First-principles data

| Formula | Symmetry | Method | V/N [Å^3/atom] |
|---|---|---|---|
| Y₇Ni₂Se₂ | No. 44 | HISS | 25 |